PBEsol predicts that Co on Ir's site in fcc Ir (Fm-3m) (remark: it may have changed its form; this method missed its lab check) has a formation energy relative to the unstrained crystal at -2% biaxial strain in the (111) plane of -282 meV and a formation energy relative to the unstrained crystal at +2% biaxial strain in the (111) plane of 179 meV.